{"compound": "RhCu3 intermetallic", "space_group": "I4/mmm, no. 139", "system": "under +3.6% shear between [100] and [001]", "method": "LDA", "DOS within ~0.2 eV of E_F [states/eV per atom]": 0.697, "Fermi-surface average of v_F [10⁵ m/s]": 2.182}
{"compound": "CdMgS2 (cadmium magnesium sulfide)", "space_group": "I-42d, no. 122", "method": "HSE06", "calculated minimum direct band gap [eV]": 3.242}